compound; case; theory; remark; energy relative to the bulk rutile (P42/mnm) phase [meV per cation]
a free-standing (101) film of 5 cation layers cut from rutile (P42/mnm) TiO2; bare; LDA on r²SCAN+rVV10 geometries; "not checked against measurements; these methods wrongly put other TiO2 phases below rutile"; 438.9